Q: What does r2SCAN give for rutile-type IrO₂?
A: The ρλ product along [001] is 15.70 10⁻¹⁶ Ω m².

Task: estimate the LDA result for alpha-Zr (P63/mmc).
Answer: ρλ product along [001] 9.433 10⁻¹⁶ Ω m²

Q: What does PBEsol give for TiZr₂N₃ (P-3m1) (on the lattice of HfZr2N3)?
A: The ρλ product along [001] is 7.779 10⁻¹⁶ Ω m².

Task: estimate the r2SCAN+D3(BJ) result for Al3N2As (P3m1) (on the lattice of Al3N2P).
Answer: ρλ product along [001] 33.08 10⁻¹⁶ Ω m²

Q: What does PBEsol give for NaAlSi (P4/nmm) (remark: doubtful)?
A: The ρλ product along [001] is 669.3 10⁻¹⁶ Ω m².

Task: estimate the PBEsol result for Sc₂In (P6₃/mmc).
Answer: ρλ product along [001] 8.316 10⁻¹⁶ Ω m²

Q: What does r2SCAN give for NbSiAs (P4/nmm)?
A: The ρλ product along [001] is 60.67 10⁻¹⁶ Ω m².

Q: What does PBEsol give for Zr₂TaC₃ (P-3m1)?
A: The ρλ product along [001] is 12.43 10⁻¹⁶ Ω m².

Task: estimate the PBEsol result for L10 NiCu (P4/mmm).
Answer: ρλ product along [001] 8.604 10⁻¹⁶ Ω m²

Task: estimate the PBEsol result for CuAl2-type AgIn₂ (at 2 GPa).
Answer: ρλ product along [001] 9.579 10⁻¹⁶ Ω m²

Q: What does PBEsol give for nickeline (NiAs) (P6₃/mmc) (-2% biaxial strain in the (0001) plane)?
A: The ρλ product along [001] is 7.769 10⁻¹⁶ Ω m², the strain energy per atom is 8.525 meV per atom and the mean in-plane normal stress in the tension-positive convention is -5.075 GPa.

Task: estimate the PBEsol result for epsilon-Ti2N (P42/mnm) (+1.2% biaxial strain in the (001) plane).
Answer: ρλ product along [001] 7.724 10⁻¹⁶ Ω m², strain energy per atom 5.000 meV per atom and mean in-plane normal stress in the tension-positive convention 5.454 GPa

Q: What does PBEsol give for YLi₅ (P6/mmm)?
A: The ρλ product along [001] is 10.88 10⁻¹⁶ Ω m².

Task: estimate the PBEsol result for ZrGeSb (P4/nmm).
Answer: ρλ product along [001] 63.01 10⁻¹⁶ Ω m²

Task: estimate the r2SCAN result for LaRu₂Si₂ (I4/mmm).
Answer: ρλ product along [001] 10.31 10⁻¹⁶ Ω m²

Task: estimate the PBEsol result for TaN (P6₃/mmc).
Answer: ρλ product along [001] 16.50 10⁻¹⁶ Ω m² and relative energy E_rel vs. the WC-type polymorph 210.2 meV per atom

Task: estimate the PBEsol result for AlB2-type TiB₂ (at 3 GPa).
Answer: ρλ product along [001] 27.83 10⁻¹⁶ Ω m²

Q: What does PBEsol give for MoB₂ (P6/mmm) (on the lattice of VB2)?
A: The ρλ product along [001] is 4.122 10⁻¹⁶ Ω m².

Task: estimate the r2SCAN result for CaSi2 (I41/amd).
Answer: ρλ product along [001] 33.35 10⁻¹⁶ Ω m²

Q: What does PBEsol give for hcp Zn (P63/mmc) (-2.4% biaxial strain in the (0001) plane)?
A: The ρλ product along [001] is 8.204 10⁻¹⁶ Ω m² and the mean in-plane normal stress in the tension-positive convention is -0.034 GPa.

Task: estimate the r2SCAN result for L12 PdCu₃ (+1.6% biaxial strain in the (001) plane, other dimensions held).
Answer: ρλ product along [001] 8.256 10⁻¹⁶ Ω m², strain energy per atom 6.676 meV per atom and mean in-plane normal stress in the tension-positive convention 5.182 GPa

Q: What does PBEsol give for ScTiN2 (P4/mmm) (1 + 1 superlattice)?
A: The ρλ product along [001] is 9.440 10⁻¹⁶ Ω m².

Task: estimate the r2SCAN result for Pd₂AuSbSn (P3m1).
Answer: ρλ product along [001] 14.74 10⁻¹⁶ Ω m²

Q: What does PBE give for Ag₂In (R-3m)?
A: The ρλ product along [001] is 9.934 10⁻¹⁶ Ω m².

Q: What does PBEsol give for AgAl₄ (I4/m)?
A: The ρλ product along [001] is 5.972 10⁻¹⁶ Ω m².

Task: estimate the PBEsol result for TaHf₂N₃ (P-6m2) (on the lattice of TaNb2N3).
Answer: ρλ product along [001] 20.13 10⁻¹⁶ Ω m²

Q: What does r2SCAN give for AlB2-type HfB2 (P6/mmm)?
A: The ρλ product along [001] is 23.17 10⁻¹⁶ Ω m².

Task: estimate the PBEsol result for NaZnGe (P4/nmm) (on the lattice of NaAlGe).
Answer: ρλ product along [001] 32.45 10⁻¹⁶ Ω m²

Task: estimate the PBEsol result for Ti2CuGa (P4/mmm) (on the lattice of Ti2CuAl).
Answer: ρλ product along [001] 17.64 10⁻¹⁶ Ω m²

Task: estimate the r2SCAN result for CuAl₂ (P4/mmm).
Answer: ρλ product along [001] 8.138 10⁻¹⁶ Ω m²

Task: estimate the r2SCAN result for B2 ZrRu (Pm-3m) (+3% biaxial strain in the (001) plane, other dimensions held).
Answer: ρλ product along [001] 19.52 10⁻¹⁶ Ω m², strain energy per atom 42.06 meV per atom and mean in-plane normal stress in the tension-positive convention 12.26 GPa

Q: What does PBEsol give for MgAuSn (P6₃mc)?
A: The ρλ product along [001] is 15.74 10⁻¹⁶ Ω m².